We ran ωB97M-V//PBE0-D3(BJ) on the gas-phase reaction CH3C(CH2)NH2 → CH2C(CH2)NH2 + H (remark: not checked against measurements) and found that its ΔH_rxn at 298 K is 375.8 kJ mol⁻¹.
When TiI₄ + Si₂Cl₆ → Ti(SiCl₃)I₃ + SiCl₃I (silylation, gas phase) is calculated with PBE0-D3(BJ)//ωB97X-D3(BJ) (remark: not checked against measurements), the heat of reaction ΔH at 298 K is 77.3 kJ mol⁻¹.
We ran ωB97M(2)//PBE0-D3(BJ) on the gas-phase reaction SiMe(NMe2)3 + NH3 → Si(NH2)(NMe2)3 + CH4 and found that its heat of reaction at 298 K (ΔH, negative if exothermic) is -67.3 kJ mol⁻¹.
When the gas-phase reaction BiH2(OMe) → BiH3 + HCHO is calculated with ωB97M(2)//PBE0-D3(BJ) (remark: not checked against measurements), the heat of reaction at 298 K (ΔH, negative if exothermic) is 80.8 kJ mol⁻¹.
When the gas-phase reaction HfCl3(NHEt) → HfCl3(NH2) + C2H4 is calculated with PBE0-D3(BJ) (remark: not checked against measurements), the heat of reaction at 298 K (ΔH, negative if exothermic) is 87.2 kJ mol⁻¹ and the ΔS_rxn at 298 K and 1 bar is 165 J/(mol K).
We ran r2SCAN-D4//PBE0-D3(BJ) on the gas-phase reaction Ir(cod)Cp → Ir(cyclo[CH2CH2CHCHCH2CHCHCH])Cp + H (cod: 1,5-cyclooctadiene) (remark: not checked against measurements) and found that its ΔH_rxn at 298 K is 359.4 kJ mol⁻¹.
We ran PW6B95-D3(BJ)//ωB97X-D3(BJ) on WOCl₄ + SiHCl₃ → WO(SiCl₃)Cl₃ + HCl (silylation, gas phase) (remark: not checked against measurements) and found that its heat of reaction ΔH at 298 K is 66.7 kJ mol⁻¹.
We ran ωB97M(2)//PBE0-D3(BJ) on the gas-phase reaction Cu(thd)2 + NH3 → Cu(NH2)(thd) + Hthd (thd: 2,2,6,6-tetramethyl-3,5-heptanedionato) (remark: not checked against measurements) and found that its heat of reaction at 298 K (ΔH, negative if exothermic) is 106.9 kJ mol⁻¹.
When the gas-phase reaction WOBr → WO + Br is calculated with r2SCAN+rVV10//PBE0-D3(BJ) (remark: not checked against measurements; spin-orbit coupling is treated only roughly; a ground state's spin is unsure), the ΔH_rxn at 298 K is 422.7 kJ mol⁻¹.
We ran CCSD(T)//PBE0-D3(BJ) on the gas-phase reaction Al(C2H5)I2 → Al(C2H5)I + I (remark: not checked against measurements) and found that its ΔH_rxn at 298 K is 343.5 kJ mol⁻¹.
We ran PBE0-D3(BJ) on the gas-phase reaction Rh(Me-amd)(cod) + NH3 → Rh(NH2)(cod) + HMe-amd (Me-amd: N,N'-dimethylacetamidinato, cod: 1,5-cyclooctadiene) (remark: not checked against measurements) and found that its heat of reaction at 298 K (ΔH, negative if exothermic) is 134.1 kJ mol⁻¹ and its ΔS_rxn at 298 K and 1 bar is 44 J/(mol K).
We ran r2SCAN-D4//ωB97X-D3(BJ) on the gas-phase insertion pathway from InCl₃ + SiH₂ to In(SiH₂Cl)Cl₂ and found that its heat of reaction ΔH at 298 K is -275.7 kJ mol⁻¹.
We ran r2SCAN-D4//ωB97X-D3(BJ) on the gas-phase protolysis Ir(acac)(cod) + N2H4 → Ir(NH2NH)(cod) + Hacac (Hacac: acetylacetone (enol), acac: acetylacetonate, cod: 1,5-cyclooctadiene) (remark: the same calculation in ωB97M-V missed its lab check on transition metals' reaction enthalpies) and found that its heat of reaction ΔH at 298 K is 102.2 kJ mol⁻¹.
We ran rev-vdW-DF2//PBE0-D3(BJ) on the gas-phase reaction Ir(EtCp)(chd) → Ir(EtCp) + chd (chd: 1,3-cyclohexadiene) (remark: not checked against measurements) and found that its ΔH_rxn at 298 K is 448.5 kJ mol⁻¹.
We ran ωB97M(2)//PBE0-D3(BJ) on the gas-phase reaction Al(N(CH3)2)2(dmap) → Al(CH3N(CH3)CH2CH(CH2)O)(N(CH3)2) + HN(CH3)2 (dmap: 1-dimethylamino-2-propoxide) (remark: not checked against measurements) and found that its ΔH_rxn at 298 K is 203.9 kJ mol⁻¹.
We ran r2SCAN-D4//PBE0-D3(BJ) on the gas-phase reaction TaCl4(NHtBu) → TaCl4(NH2) + Me2C=CH2 (remark: not checked against measurements) and found that its heat of reaction at 298 K (ΔH, negative if exothermic) is 58.8 kJ mol⁻¹.